DFT results

Calculations on Be on Ge's site in diamond-cubic Ge (space group Fd-3m) (at the measured lattice, charge -2, Td symmetry) with r2SCAN yield a Be–Ge separation averaged over 4 neighbours of the defect's beryllium atom (64-site supercell, single-k-point sampling) of 2.244 angstrom and a net spin magnetic moment of 0 μB.